{"compound": "CoSc2SnO6", "space_group": "P-6m2", "method": "rigid-ion Morse (force field)", "elastic constant C11 [GPa]": 103.0, "elastic constant C12 [GPa]": 317.3, "elastic constant C13 [GPa]": 91.46, "elastic constant C33 [GPa]": 191.9, "elastic constant C44 [GPa]": 54.23}
{"compound": "CuSnO3", "space_group": "R-3", "method": "MACE-MPA-0 (machine-learned potential)", "elastic constant C11 [GPa]": 216.3, "elastic constant C12 [GPa]": 157.2, "elastic constant C13 [GPa]": 95.69, "elastic constant C33 [GPa]": 184.9, "elastic constant C44 [GPa]": -11.26}
{"compound": "RuSi2", "space_group": "Fm-3m", "system": "lattice parameters set to NiSi2 values", "method": "PET-MAD-S 1.6 (machine-learned potential)", "elastic constant C11 [GPa]": 349.2, "elastic constant C12 [GPa]": 311.1, "elastic constant C44 [GPa]": -11.94}
{"compound": "SnZnO2", "space_group": "P3m1", "method": "SevenNet-0 (machine-learned potential)", "elastic constant C11 [GPa]": 81.06, "elastic constant C12 [GPa]": 34.28, "elastic constant C13 [GPa]": 0.84, "elastic constant C33 [GPa]": 40.06, "elastic constant C44 [GPa]": -27.05}